trimethylsiloxy-functionalized α-cristobalite SiO<sub>2</sub>(101) (2.4 OSiMe3 and 2.4 OH per nm²) with adsorbed GeH<sub>4</sub> (coverage 0.61 per nm², intact) was studied in r2SCAN+rVV10 (remark: one of several forms of this termination), where its shortest nonbonded distance from adsorbate Ge to surface H equals 2.99 Å and its largest change in Ge-H bond length on adsorption equals 0.006 Å.